NiPdCoFe (space group No. 10) (+1% biaxial strain in the (001) plane) was studied in GGA-PBEsol, where its lattice parameter along the a axis equals 4.389 Å, its lattice parameter b equals 2.637 Å, its cell parameter along the c axis equals 4.387 Å, its volumetric mass density equals 9.630 g/cm³, its ⟨dNN⟩ equals 2.559 Å and its minimum distance from Ni to its nearest neighbors equals 2.559 Å. Within r²SCAN, Ta2TiZrN4 (space group No. 25) (+1% biaxial strain in the (001) plane) is found to have a lattice parameter along the a axis of 3.036 Å, a lattice parameter b of 5.516 Å, a cell parameter along the c axis of 5.202 Å, a volumetric mass density of 10.62 g/cm³, a ⟨dNN⟩ of 2.192 Å and a minimum distance from Ti to its nearest neighbors of 2.212 Å.